We ran r2SCAN meta-GGA on GaAlTeO<sub>6</sub> [P4<sub>2</sub>nm, No. 102] and found that its net magnetization is 0.0 μB/atom.
We ran r2SCAN+rVV10 on the orthorhombic CaAg(010)/rhombohedral CaMgC<sub>2</sub>O<sub>6</sub>(10-14) interface (remark: this method failed a lab check: work of separation) and found that its W<sub>sep</sub> is 0.883 J/m2.
We ran r2SCAN+rVV10 with HSE06 band edges on a cubic sodium bromide (110)/tetragonal copper gallium sulfide (110) junction and found that its valence band step from the substrate to the film is -2.46 eV and its conduction band step from the substrate to the film is 0.694 eV.
We ran r2SCAN+rVV10 with HSE06 band edges on I-42d SiO2(001) on Pmc21 AlGaN2(010) [wurtzite (10-10)] and found that its valence band step from the substrate to the film is -1.69 eV and its conduction band step from the substrate to the film is 1.74 eV.
When the bcc cesium(110)/hexagonal aluminum nitride (11-20) interface is calculated with r2SCAN+rVV10, the d<sub>min</sub> (film–substrate) is 3.08 Å and the interfacial dipole is -0.701 eV.
When an Al<sub>0.1875</sub>Ga<sub>0.8125</sub>N/In<sub>0.125</sub>Al<sub>0.875</sub>N heterostructure, coherently strained to (0001)-oriented Al<sub>0.1875</sub>Ga<sub>0.8125</sub>N is calculated with HSE06 + SOC, the conduction band step from the first layer to the second layer is 0.436 eV, the calculated E<sub>g</sub>(first layer) is 3.60 eV and the calculated E<sub>g</sub>(second layer) is 4.38 eV.
When Cd<sub>3</sub>InNS<sub>3</sub> [Cm, No. 8] is calculated with r2SCAN+rVV10, the crystallographic density D<sub>x</sub> is 5.21 g cm⁻³ and the E<sub>coh</sub> is 3.10 eV/atom.
We ran r2SCAN+rVV10 on the cubic iron(100)/cubic strontium oxide (100) interface, coincidence cell 2 and found that its d<sub>min</sub> (film–substrate) is 2.01 Å and its interfacial dipole is 2.43 eV.
We ran HSE06 + SOC on In0.125Ga0.875N/AlN on Al0.625Ga0.375N(0001) (remark: this method failed a lab check: barrier for holes) and found that its valence band step from the second layer to the first layer is 0.884 eV.
We ran r2SCAN+rVV10 on the body-centered tetragonal indium(001)/orthorhombic AlGaN<sub>2</sub>(100) [wurtzite (11-20)] interface, coincidence cell 2 (remark: this method failed a lab check: work of separation) and found that its W<sub>sep</sub> is 1.25 J/m2.
When P-4m2 AlInP2(100) [zincblende (110)] on P-4m2 InGaP2(100) [zincblende (110)] is calculated with r2SCAN+rVV10 with HSE06 band edges, the valence band step from the substrate to the film is -0.288 eV and the conduction band step from the substrate to the film is 0.118 eV.
We ran r2SCAN+rVV10 with HSE06 band edges on a rhombohedral indium fluoride (01-12)/titanium dioxide (101) (I4<sub>1</sub>/amd) junction and found that its valence band step from the substrate to the film is -2.18 eV and its conduction band step from the substrate to the film is 0.662 eV.
When P63/mmc MoS2(0001) on Fm-3m RbBr(110) is calculated with r2SCAN+rVV10, the W<sub>sep</sub> is 0.221 J/m2, the d<sub>min</sub> (film–substrate) is 3.37 Å and the interfacial dipole is 0.309 eV.
When Ti<sub>2</sub>Ni<sub>8</sub>IrPtAl<sub>4</sub> [Pmmm, No. 47] is calculated with r2SCAN meta-GGA, the incompressibility is 202 GPa.
We ran r2SCAN+rVV10 on the bcc tantalum(110)/cubic calcium oxide (100) interface, coincidence cell 2 (remark: this method failed a lab check: work of separation) and found that its W<sub>sep</sub> is 1.18 J/m2.
We ran r2SCAN+rVV10 with HSE06 band edges on an orthorhombic ruthenium diphosphide (101)/loellingite iron diarsenide (101) junction, coincidence cell 2 and found that its valence band step from the substrate to the film is 0.109 eV and its conduction band step from the substrate to the film is -0.169 eV.
When a cubic zinc sulfide (100)/orthorhombic Bi<sub>2</sub>GeO<sub>5</sub>(100) junction is calculated with r2SCAN+rVV10 with HSE06 band edges, the valence band step from the substrate to the film is 1.84 eV and the conduction band step from the substrate to the film is 1.71 eV.
When the cubic sodium bromide (110)/tetragonal potassium tetrachloroplatinate (201) interface is calculated with r2SCAN+rVV10, the W<sub>sep</sub> is 0.231 J/m2, the d<sub>min</sub> (film–substrate) is 2.78 Å and the interfacial dipole is 0.0501 eV.
When the hexagonal cobalt(0001)/cubic scandium dodecaboride (111) interface is calculated with r2SCAN+rVV10, the d<sub>min</sub> (film–substrate) is 2.03 Å.
We ran r2SCAN+rVV10 with HSE06 band edges on a tetragonal BST50(100) [perovskite (110)]/tetragonal zinc fluoride (100) junction and found that its valence band step from the substrate to the film is 2.60 eV and its conduction band step from the substrate to the film is -0.250 eV.
When orthorhombic calcium hafnium oxide is calculated with r2SCAN meta-GGA, the crystallographic density D<sub>x</sub> is 6.98 g cm⁻³, the energy relative to the most stable decomposition products is -38 meV/atom and the E<sub>coh</sub> is 7.05 eV/atom.
We ran r2SCAN+rVV10 on the cubic sodium sulfide (110)/trigonal Cs<sub>2</sub>PtC<sub>2</sub>(10-10) interface and found that its W<sub>sep</sub> is 0.228 J/m2, its d<sub>min</sub> (film–substrate) is 2.54 Å and its interfacial dipole is 1.08 eV.
We ran r2SCAN+rVV10 with HSE06 band edges on fcc gold(111)/rhombohedral calcium carbonate (10-11) (remark: this method failed a lab check: a barrier's change between two metals on one substrate) and found that its n-type Schottky barrier is 4.55 eV and its p-type Schottky barrier is 2.58 eV.
When Cmcm ZrSi(010) on F-43m ZnS(100) is calculated with r2SCAN+rVV10, the d<sub>min</sub> (film–substrate) is 2.58 Å and the interfacial dipole is -0.321 eV.
When Mg<sub>4</sub>HgAl<sub>2</sub>Te<sub>4</sub>Se<sub>4</sub> [I-4m2, No. 119] is calculated with r2SCAN+rVV10, the incompressibility is 35 GPa.
When IrTa on an alumina substrate is calculated with r2SCAN with HSE06 band edges (remark: a learned potential made the glass; doubtful), the p-type Schottky barrier is 4.28 eV.
We ran r2SCAN meta-GGA on LuScO<sub>3</sub> (lutetium scandium oxide) [P6<sub>3</sub>cm, No. 185] and found that its calculated E<sub>g</sub> (direct) is 3.37 eV.
When Sr in the Cu matrix (T = 550 K) is calculated with r2SCAN meta-GGA, the grain boundary segregation free energy is -1.96 eV, the strongest segregation energy is -2.33 eV and the solute misfit volume is 20.6 Å3.
When the cubic iridium(110)/orthorhombic AuSn<sub>4</sub>(110) interface is calculated with r2SCAN+rVV10, the W<sub>sep</sub> is 3.54 J/m2, the d<sub>min</sub> (film–substrate) is 2.60 Å and the ΔΦ (film relative to the substrate) is 0.945 eV.
We ran r2SCAN+rVV10 on titanium(0001)/ML molybdenum ditelluride and found that its energy per unit area to separate the interface into unrelaxed slabs is 1.69 J/m2, its sheet-to-surface distance is 2.53 Å, its contact work function is 4.60 eV and its vacuum-level shift ΔE<sub>vac</sub> upon sheet adsorption is -0.323 eV.
We ran r2SCAN+rVV10 with HSE06 band edges on fcc gold(111)/cubic zinc sulfide (111)A (remark: this method failed a lab check: a barrier's change between two metals on one substrate) and found that its n-type Schottky barrier is 1.94 eV and its p-type Schottky barrier is 1.46 eV. When Au on ZnS (α) is measured, the Schottky barrier for electrons is 2.1 eV (n-type).
When Pm-3m MgAg(110) on P63mc AlN(10-10) is calculated with r2SCAN+rVV10, the d<sub>min</sub> (film–substrate) is 2.16 Å and the interfacial dipole is -0.0195 eV.